Calculated properties

Within DFT-PBE, Ni<sub>5</sub>Ge<sub>3</sub> (#15) is found to have a cell volume per atom of 12.7 Å³/atom.

Mo<sub>2</sub>Ir<sub>2</sub>NiSi<sub>4</sub> (#156) was studied in MACE-MPA-0 (machine-learned potential), where its cell volume per atom equals 15.7 Å³/atom.

Ga<sub>3</sub>AlAs<sub>4</sub> (#38) (at 8 GPa) was studied in DFT-PBE, where its cell volume per atom equals 21.6 Å³/atom.

Pt<sub>3</sub>Au (#221) was studied in DFT-PBEsol (remark: without LO-TO splitting), where its highest-frequency Γ mode without LO–TO splitting equals 188 cm^-1.

GaAl2P2As (Cm) (+2% biaxial strain in the (001) plane) was studied in GFN1-xTB (tight binding), where its cell volume per atom equals 22.5 Å³/atom.

Within DFT-PBEsol, Pb<sub>2</sub>HgI<sub>6</sub> (#156) is found to have an electron band mass of 0.81 m0.

SrCaRu<sub>2</sub>O<sub>6</sub> (#123) (at 4 GPa) was studied in revPBE (remark: doubtful), where its net magnetization equals 0.35 μ_B/atom.

Within HSE06@PBE, PbZrO3 (Amm2) (+1.5% uniaxial strain along [010], other dimensions held) is found to have a computed electronic band gap of 3.64 eV.